{"formula": "SiO₂", "sg": "P1, #1", "case": "neutral vacant O site (Va_O) (site 2 of 8), 24-atom host supercell, O-rich regime", "xc": "DFT-PBE", "defect formation energy [eV]": 5.53}